Computed values

1. MgO in Fm-3m, N on O's site next to Na on Mg's site, charge +1, spin 1/2, about Cs symmetry, nucleus: Mg with 6 O at 2.04 to 2.26 Å, 3.01 Å from the atom with the most spin, mean of 2 alike: DD-PBE0 on HSE06 geometries (remark: this charge is never the stable one; the isotropic part lacks core polarization) isotropic part of the ²⁵Mg hyperfine tensor -1.62 MHz, b(²⁵Mg) = (A∥ − a)/2 -0.31 MHz
2. theta-Al₂O₃, Mg–Hf defect pair (Mg(Al)–Hf(Al)), charge -1, spin 1/2, on the Al site with 6 O at a mean 1.93 Å and the Al site with 6 O at a mean 1.93 Å, about C1 symmetry, nucleus: Mg with 6 O at 1.97 to 2.19 Å, part of the defect, 3.15 Å from the atom with the most spin: DD-PBE0 on HSE06 geometries (remark: the isotropic part lacks core polarization) isotropic part of the ²⁵Mg hyperfine tensor 0.08 MHz, b(²⁵Mg) = (A∥ − a)/2 -0.08 MHz